[r2SCAN ΔSCF on r2SCAN+rVV10 geometries] bare Ta(110) surface, C atom (in C5H12AlO; bonded to 3 H and Al) of reacted AlMe2(OiPr) (split into C5H12AlO (on Ta) and H (on Ta)), surface coverage 0.81 nm⁻² (remark: not checked against measurements; other products may be lower; a charge-transfer final state, so the main line may lie higher): core-level C 1s binding-energy shift (relative to C bonded to 3 H and Al in gaseous AlMe2(OiPr), after adding the adsorbate-free surface's work function) = -0.96 eV, final-state (screening) part of the C 1s shift (relative to C bonded to 3 H and Al in gaseous AlMe2(OiPr), after adding the adsorbate-free surface's work function) = -1.92 eV
[rev-vdW-DF2] bilayer of H-WSTe (S-W-Te from the bottom) in AbA AbA stacking, stacking listed bottom to top, anions in uppercase (remark: not checked against measurements; rough, as the gap is nearly or fully closed; sensitive to the choice of valence shells): energy relative to AbA BcB stacking = 86.06 meV per unit cell, interlayer spacing between the facing atomic planes = 3.840 Å
[r2SCAN+rVV10] otherwise uncovered germanium (001) surface with 2×1 periodicity, reaction GaCH3* → Ga* + CH3* (decomposition of an adsorbed fragment; the group's CH3 moves to a surface Ge atom that is three or more bonds from its site) bridging neighbouring atoms of two dimers in one row (Ge and Ge), surface cell area 2.56 nm² (remark: this method missed its lab check on barriers): activation barrier = 0.72 eV, reverse barrier = 1.02 eV
[ωB97X-D3(BJ)] gas-phase protonolysis TS for MoCl3I2 + HI → MoCl2I3 + HCl, on the doublet surface: magnitude of the imaginary frequency = 559 cm-1, total Hirshfeld charge on the first reactant's atoms = -0.04 e, net spin population on the first reactant's atoms = 0.99
[r²SCAN] amorphous In-Ga-Zn oxide (In:Ga:Zn = 1:1:2), O atom (bonded to 2 In, 1 Ga and 1 Zn; 2.96 Å from the defect) at an O vacancy holding two H (charge 0; as two H on metals; the missing O was bonded to 1 In, 1 Ga and 2 Zn; nearest metals In at 2.1 Å, Zn at 2.1 Å, Zn at 2.1 Å, Ga at 2.5 Å and Zn at 3.4 Å) (remark: such values missed their lab check; a learned potential made the glass; the sign means little, as η is near 1): quadrupole coupling C_Q of ¹⁷O = -2.32 MHz, field-gradient asymmetry η = 0.99
[HSE06 on r2SCAN geometries] SiC (F-43m), H interstitial at the C-core 30° Shockley partial dislocation, Burgers vector 1/6⟨112⟩, line along ⟨110⟩, glide plane (111), core structure: glide set, with its core atoms paired along the line, one defect per 12.3 Å of line (remark: the same calculation in r2SCAN missed its lab check in Si; the core shifts or is rebuilt, so it depends on the defects' spacing): binding energy to the dislocation (positive if they attract, Fermi level at mid-gap, charge 0 at the core and +1 in the bulk) = 1.96 eV, binding energy to the dislocation (positive if they attract, charge -1) = 2.67 eV
[rev-vdW-DF2 on r2SCAN+rVV10 geometries] H-free a-SiO_xC_y with 9 at.% C (cell composition Si42C10O64), reaction Si-C + H2S → Si-SH + H-C of one molecule with one Si-C bond, one site selected for low TS energy, d(Si–C) = 2.05 Å, attacked Si with 2 O and 2 C neighbors, leaving C with 4 Si, ∠Si–C–Si = 100°, 101°, 113° from the attacked bond (remark: barely checked against measurements; the glass is a bond-switching model; probably about 0.2 eV too low, to judge by coupled cluster on molecules): transition-state energy (relative to the free gas and the empty glass) = 1.46 eV, activation barrier (from the molecule's lowest state beside the bond) = 1.91 eV
[HSE06 (relaxed in HSE06) + transition-state theory with r2SCAN prefactors] interstitial molecular N2 in amorphous In-Ga-Zn-O with In:Ga:Zn of 2:2:1, mean across sites adjacent to voids (remark: a learned potential made the glass; not checked against measurements; a lower hop is often missed; one hop doesn't show how mobile it is): log10 of the lowest-barrier hop's rate per second (charge 0, N2 moves to another place, at 100 °C) = -4.2, log10 of the lowest-barrier hop's rate per second (charge 0, N2 moves to another place, at 250 °C) = 0.6, log10 of the lowest-barrier hop's rate per second (charge 0, N2 moves to another place, at 400 °C) = 3.2
[transition-state theory on rev-vdW-DF2//r2SCAN+rVV10] α-cristobalite SiO2(101) surface with 4.9 single silanols/nm², etch step (*O)SiF(CH3)2 + H2O(g) → *OH + SiF(CH3)2(OH)(g) (H2O breaking the last Si-O back bond), 1.63 nm² supercell (remark: r2SCAN+rVV10 missed its lab check on barriers): log10 of the rate of crossing the barrier in s⁻¹ (from the gas at 1 Torr, per free site, 25 °C) = -12.5, log10 of the rate of crossing the barrier in s⁻¹ (from the gas at 1 Torr, per free site, 250 °C) = -6.4, log10 of the rate of crossing the barrier in s⁻¹ (from the gas at 1 Torr, per free site, 600 °C) = -3.1, log10 of the rate constant of crossing the barrier in s⁻¹ (from the adsorbed state, 25 °C) = -11.6, log10 of the rate constant of crossing the barrier in s⁻¹ (from the adsorbed state, 250 °C) = -1.5, log10 of the rate constant of crossing the barrier in s⁻¹ (from the adsorbed state, 600 °C) = 3.9
[PBEsol + non-self-consistent spin-orbit coupling on rescaled r2SCAN geometries] AuAl2 (Fm-3m), unsupported nanowire of diameter 1.17 nm with its axis along [100], made, modeled as a periodic Al24Au12 cell of 36 atoms (remark: partly reconstructed from the ideal cut): density of states at the Fermi level = 0.638 states/(eV atom)
[harmonic transition-state theory on r2SCAN+rVV10//rev-vdW-DF2] reaction Ru(hfac)2(CO)2* → Ru(hfac)(CO)2* + hfac* on Ru(0001) precovered with 5.0 O per nm², 1.59 nm² cell, hfac: hexafluoroacetylacetonate (remark: the same calculation in rev-vdW-DF2 missed its lab check on clean surfaces' barriers; the barrier may be too high, as the path starts above the reactants' lowest state; DFT didn't follow the whole path; may be too fast, as any rise to the separated fragments isn't counted): log10 of the forward rate constant in s⁻¹ (200 °C) = 0.8, log10 of the forward rate constant in s⁻¹ (300 °C) = 3.0, log10 of the forward rate constant in s⁻¹ (400 °C) = 4.6
[rev-vdW-DF2] subsurface interstitial H under the stepped Rh(211) surface, the most weakly bound atom of an adsorbed layer of 15.5 H atoms/nm² (11 per cell), with the others left on the surface, most stable site up to 2.15 Å deep: largest displacement of a host atom (in the cell, from all its H atoms together) = 0.12 Å, strain energy of the host lattice (in the cell, from all its H atoms together) = 0.34 eV